First-principles data

Ta2NbAsB2 (space group Amm2) by PET-OMAD-S (machine-learned potential) -> volume 14.1 Å³/atom
Sn₂Si₃C₃ (space group Pm), +0.5% biaxial strain in the (100) plane by hybrid DFT (HSE06) -> volume 15.1 Å³/atom
GaCuMg₄ (space group I422) by MS-B86bl -> volume 19.4 Å³/atom
ZnSc₂Zr₃ (space group P4/mmm) by r2SCAN+SOC -> volume 22.0 Å³/atom
CdBa₂F₆ (space group P3̄m1) by DFT (r2SCAN) -> volume 15.9 Å³/atom
ZnAu₄Li₃ (space group P4/mmm) by GAM (remark: doubtful: it relaxed to a cell whose proportions differ from the given one's by over 8%) -> volume 16.8 Å³/atom
KC₂S₂ (space group I4/mmm) by DFT (r2SCAN) -> volume 24.6 Å³/atom
TiHf₂In (space group P4/mmm) by hybrid DFT (HSE06) -> volume 21.0 Å³/atom